Formula  System  Functional  Remark  Result
InGaZnO$_{4}$ in the amorphous phase  O atom (bonded to 2 In, 1 Ga and 1 Zn; 3.39 Å from the defect) (the lower in coupling of 2 such) at an O vacancy (charge 0; the missing O was bonded to 1 In, 1 Ga and 2 Zn; nearest metals In at 1.7 Å, Zn at 1.9 Å, Zn at 2.1 Å, Ga at 2.6 Å and In at 3.3 Å)  LAK on r²SCAN geometries  such values missed their lab check; a learned potential made the glass  ¹⁷O NMR quadrupolar coupling parameter C_Q -2.64 MHz
amorphous oxide with a metal composition of In:Ga:Zn = 2:1:1  O atom (bonded to 3 In and 1 Ga; 3.13 Å from the defect) at an O vacancy (charge 0; the missing O was bonded to 2 In and 1 Ga; nearest metals Ga at 1.6 Å, In at 1.7 Å, In at 2.2 Å, Zn at 3.8 Å and In at 3.9 Å)  LAK on r²SCAN geometries  such values missed their lab check; a learned potential made the glass  ¹⁷O NMR quadrupolar coupling parameter C_Q -2.06 MHz
amorphous oxide with a metal composition of In:Ga:Zn = 1:2:1  O atom (bonded to 1 In and 2 Ga at 1.87 to 2.13 Å), defect-free, quenched sample 1  LAK on r²SCAN geometries  such values missed their lab check; a learned potential made the glass  ¹⁷O NMR quadrupolar coupling parameter C_Q 6.50 MHz
amorphous In-Ga-Zn oxide (In:Ga:Zn = 2:1:2)  O atom (bonded to 2 Ga and 1 Zn; 3.03 Å from the defect) at an O vacancy (charge +2; the missing O was bonded to 1 Ga and 3 Zn; nearest metals Ga at 1.8 Å, Zn at 2.0 Å, Zn at 2.2 Å, Zn at 2.7 Å and In at 3.6 Å)  HSE06 on r²SCAN geometries  such values missed their lab check; a learned potential made the glass  ¹⁷O NMR quadrupolar coupling parameter C_Q -5.01 MHz
In$_{2}$O$_{3}$ in the amorphous phase  O atom (bonded to 3 In; 3.18 Å from the defect) at an O vacancy holding two H (charge +2; as one H on metal and a hydroxyl; the missing O was bonded to 4 In; nearest metals In at 1.9 Å, In at 2.2 Å, In at 2.3 Å, In at 2.5 Å and In at 3.7 Å)  r2SCAN  such values missed their lab check; a learned potential made the glass  ¹⁷O NMR quadrupolar coupling parameter C_Q 4.97 MHz; quadrupolar asymmetry 0.07
amorphous In-Ga-Zn oxide (In:Ga:Zn = 2:2:1)  O atom (bonded to 3 In and 1 Ga; to 3 In without the defect; 3.15 Å from the defect) at interstitial H (charge -1; as a hydroxyl; nearest metals Ga at 2.4 Å, In at 2.6 Å, In at 2.7 Å, In at 3.2 Å and In at 3.2 Å)  LAK on r²SCAN geometries  such values missed their lab check; a learned potential made the glass; metals trap two of the electrons, and in HSE06 such forms are almost never as stable as charge +1; includes a lasting rearrangement of the glass  ¹⁷O NMR quadrupolar coupling parameter C_Q -1.14 MHz
amorphous oxide with a metal composition of In:Ga:Zn = 4:2:3  O atom (bonded to 1 In, 1 Ga and 2 Zn; 3.86 Å from the defect) at interstitial H (charge -1; as a hydroxyl; nearest metals Zn at 2.3 Å, Ga at 2.3 Å, Zn at 2.6 Å, Zn at 2.7 Å and In at 2.7 Å)  HSE06 on r²SCAN geometries  such values missed their lab check; a learned potential made the glass; metals trap two of the electrons, and in HSE06 such forms are almost never as stable as charge +1  ¹⁷O NMR quadrupolar coupling parameter C_Q 1.99 MHz
amorphous oxide with a metal composition of In:Ga:Zn = 1:3:2  O atom (bonded to 2 Ga and 1 Zn at 1.83 to 1.94 Å), defect-free, quenched sample 2  HSE06 on r²SCAN geometries  such values missed their lab check; a learned potential made the glass  ¹⁷O NMR quadrupolar coupling parameter C_Q 5.19 MHz
amorphous oxide with a metal composition of In:Ga:Zn = 1:1:4  O atom (bonded to 2 In and 1 Ga; to 3 In and 1 Ga without the defect; 2.18 Å from the defect) at an O vacancy (charge +2; the missing O was bonded to 1 In, 1 Ga and 1 Zn; nearest metals Ga at 1.9 Å, In at 2.1 Å, Zn at 2.3 Å, Zn at 3.2 Å and Zn at 3.3 Å)  LAK on r²SCAN geometries  such values missed their lab check; a learned potential made the glass; includes a lasting rearrangement of the glass  ¹⁷O NMR quadrupolar coupling parameter C_Q 3.95 MHz
amorphous oxide with a metal composition of In:Ga:Zn = 5:1:3  O atom (bonded to 3 In and 1 Zn at 1.95 to 2.31 Å), defect-free, quenched sample 2  LAK on r²SCAN geometries  such values missed their lab check; a learned potential made the glass  ¹⁷O NMR quadrupolar coupling parameter C_Q 1.67 MHz
amorphous oxide with a metal composition of In:Ga:Zn = 1:1:2  O atom (bonded to 1 In and 3 Zn; 3.09 Å from the defect) at an O vacancy holding two H (charge +2; as one H on metal and a hydroxyl; the missing O was bonded to 2 In and 2 Zn; nearest metals In at 2.0 Å, Zn at 2.5 Å, In at 2.8 Å, Zn at 3.1 Å and Zn at 3.5 Å)  LAK on r²SCAN geometries  such values missed their lab check; a learned potential made the glass  ¹⁷O NMR quadrupolar coupling parameter C_Q -2.98 MHz